## amorphous InGaZnO4, Ga atom (bonded to 4 O; 3.97 Å from the defect) at an O vacancy (charge +2; the missing O was bonded to 1 In, 1 Ga and 2 Zn; nearest metals Zn at 2.2 Å, Zn at 2.4 Å, In at 2.4 Å, Ga at 3.0 Å and In at 3.6 Å)
DFT (r2SCAN) results
remark: not checked against measurements; a learned potential made the glass; includes a lasting rearrangement of the glass; without the cell's charged background, about 0.2 eV higher per unit of positive charge; with the core hole its sign may differ
ΔE<sub>B</sub>(Ga 1s, initial state) with respect to the pristine-film Ga average: -0.02 eV
defect-induced initial-state shift in the Ga 1s binding energy of the same atom: -0.25 eV